PET-OMat-S (machine-learned potential) gives CoPd3N (P4/mmm) (remark: doubtful: the cell and its end members may not have kept one structure) an energy of mixing from Co4N and Pd4N in the Pm-3m structure of -17.72 meV/atom.